Calculated properties

Crystal & Symmetry & Theory & Computed energy gap [eV] \\
\hline
orthorhombic TlBa$_4$SbO$_8$ & No. 65 & HSE & 3.3 \\
NaZnSbSe3 & P21/m & r2SCAN+rVV10 & 1.6 \\
CaAg2F5 & Pbcn & r²SCAN & 0.0 \\
NaLiPo & Pnma & r2SCAN+rVV10 & 1.9 \\
orthorhombic Pt$_2$Ge & No. 62 & HSE & 0.0 \\
monoclinic Cu$_2$HgGeTeS$_3$ & No. 8 & HSE & 0.8 \\
orthorhombic CeTe$_2$S & No. 63 & r2SCAN+rVV10 & 0.0 \\
MnGaSe3 & Pnma & HSE & 0.0 \\
hexagonal BaZnSn & No. 187 & r²SCAN & 0.0 \\
rhombohedral KAg$_2$YF$_6$ & No. 146 & HSE & 4.2 \\
TlPbInCl6 & P312 & HSE & 4.0 \\
cubic Ba$_2$FeRhO$_6$ & No. 225 & r2SCAN+U & 0.0 \\